Computed values

Compound  Space group  Theory  Result
YNi₄CuSn₂  R3̄m, #166  r2SCAN  ρλ along the worst axis 23.1 ×10⁻¹⁶ Ω m²
Ba2InF7  P21/c  HSE06  calculated smallest direct gap 7.52 eV; calculated electronic band gap Eg with SOC included 7.50 eV
V4AlSiC2  P-6m2  r2SCAN  ε1 at 633 nm 4.1; imaginary dielectric function ε2(633 nm) 18
Ti₃VS₈  R3̄m, #166  r²SCAN+rVV10  magnetization M 0.00 μB/atom
Cr₃Pd₂  C2/m, #12  r2SCAN  calculated energy band gap 0.00 eV
CaCo₃Si₄O₁₂  P1, #1  r²SCAN+U  average Ca Bader charge 1.62 e; average Co Bader charge 1.44 e; average Si Bader charge 3.32 e; average O Bader charge -1.60 e
SrMnO₂Br  Cmcm, #63  r²SCAN+U  EFG tensor eigenvalue Vzz for Sr 2.95 ×10²¹ V/m²; quadrupole asymmetry parameter for strontium 0.43; absolute value of the nuclear quadrupole coupling constant of strontium 21.7 MHz; highest Sr NQR frequency 3.57 MHz; EFG tensor eigenvalue Vzz for Mn 10.7 ×10²¹ V/m²; quadrupole asymmetry parameter for manganese 0.13
V₃Mo₂Fe  P4/mmm, #123  r2SCAN  N(EF) 0.48 per eV per atom
Y₂H₄Se  R3̄m, #166  r2SCAN  energy separation between the two highest valence bands 1.59 eV
SrCu₂Sn  R3̄m, #166  r2SCAN  imaginary part of the interband dielectric function at 0.5 eV 16; imaginary part of the interband dielectric function at 0.75 eV 6.1; imaginary part of the interband dielectric function at 1 eV 20; imaginary part of the interband dielectric function at 1.25 eV 31; imaginary part of the interband dielectric function at 1.5 eV 19; imaginary part of the interband dielectric function at 2 eV 13
Ca₂FeCoB₂  P4̄m2, #115  r²SCAN+rVV10  bulk modulus B 55 GPa
Ca₄Pt₇Ge₆  Im3̄m, #229  r2SCAN  DOS at EF with SOC 0.32 per eV per atom
CsPuGeS₄  P1̄, #2  r²SCAN+rVV10 shifted to the HSE06 gap  photon energy at which the direct absorption coefficient reaches 1 μm⁻¹ 2.91 eV; calculated absorption onset relative to the band gap 0.01 eV; photon energy at which the direct absorption coefficient reaches 10 μm⁻¹ 4.55 eV; 589 nm absorption coefficient due to k-conserving transitions 0.00 per μm; ideal solar cell efficiency for a 0.5 μm thick absorber with direct absorption only 5.4 %
Sr3InTi2O9  P-3m1  r2SCAN  magnetization M 0.07 μB/atom
K₃PaU₂As₆  C2/m, #12  r²SCAN+rVV10  average QTAIM atomic volume of K 22.3 Å^3; average QTAIM atomic volume of Pa 22.0 Å^3; average QTAIM atomic volume of U 21.7 Å^3; average QTAIM atomic volume of As 36.6 Å^3
Sr₂Pd₃Bi₄  Fmmm, #69  r²SCAN+rVV10  ρλ along the worst axis 28.6 ×10⁻¹⁶ Ω m²